Calculated properties

Compound; Symmetry; Method; Result
silver bismuth telluride AgBi₃Te₅; C2/m, #12; r2SCAN+rVV10 shifted to the HSE06 gap; "long-wavelength refractive index 5.08; electronic dielectric constant 25.8; real refractive index (589 nm) 5.53; long-wavelength birefringence 0.370; Δn(589 nm) 0.595; energy at which direct absorption first reaches 1 per micrometre 0.89 eV"
indium tin oxide In₄Sn₃O₁₂; P1, #1; r2SCAN shifted to the HSE06 gap; "long-wavelength refractive index 2.01; electronic dielectric constant 4.03; real refractive index (589 nm) 2.06; long-wavelength birefringence 0.004; Δn(589 nm) 0.002; Abbe number (νd) 21"
cesium praseodymium sulfide CsPrS₂; P6₃/mmc, #194; r2SCAN+rVV10 shifted to the HSE06 gap; "long-wavelength refractive index 2.18; electronic dielectric constant 4.73; real refractive index (589 nm) 2.28; long-wavelength birefringence 0.074; Δn(589 nm) 0.092; Abbe number (νd) 14"
C₁₀H₈O₃; P-1, #2; r2SCAN+rVV10 shifted to the HSE06 gap; "long-wavelength refractive index 1.82; electronic dielectric constant 3.33; real refractive index (589 nm) 1.88; long-wavelength birefringence 0.483; Δn(589 nm) 0.558; Abbe number (νd) 17"